First-principles data

Task: estimate the ωB97X-D3(BJ) result for the reactant adduct in the vapor-phase ligand-exchange step SiBr4 + AlI3 → SiBr3I + AlBrI2 (singlet).
Answer: Al-Br distance (bond that the reaction forms) 2.65 Å and Al-Br Mayer bond order (bond that the reaction forms) 0.41